## gas-phase reaction Sc(vinyl)3 → ScH(vinyl)2 + C2H2
ωB97M-V//PBE0-D3(BJ) results
remark: not checked against measurements
ΔH(298 K) of reaction: 193.0 kJ mol⁻¹
Gibbs free energy of reaction at 298 K and 1 bar: 153 kJ mol⁻¹
Gibbs free energy of reaction at 500 K and 1 bar: 123 kJ mol⁻¹
Gibbs free energy of reaction at 700 K and 1 bar: 94 kJ mol⁻¹

## gas-phase abstraction Pt(MeCp)(CH3)3 + Cl → Pt(cyclo[C(CH2)CHCHCHCH])(CH3)3 + HCl
PBE0-D3(BJ)//ωB97X-D3(BJ) results
remark: the same calculation in ωB97M-V missed its lab check on transition metals' reaction enthalpies
molar reaction enthalpy Δ_rH at T = 298 K: -52.9 kJ mol⁻¹